First-principles data

According to r²SCAN, Sb substituting for As (SbAs) in gallium(III) arsenide (zero net charge) has a separation between the antimony atom and each of its 4 nearest gallium atoms of 2.59 Å and a force constant k of the Sb–Ga stretch (4 nearest Ga atoms) of 6.5 eV/Å².